Task: estimate the r2SCAN result for rhombohedral As4Ga4SZn (space group No. 160).
Answer: size of the S NMR quadrupolar coupling C_Q 5.00 MHz and highest S NQR frequency 2.50 MHz

Task: estimate the r2SCAN result for KNaNbF6 (space group C2/c).
Answer: ⟨V_Bader⟩(K) 20.9 Å³, ⟨V_Bader⟩(Na) 8.2 Å³, ⟨V_Bader⟩(Nb) 10.6 Å³ and ⟨V_Bader⟩(F) 17.9 Å³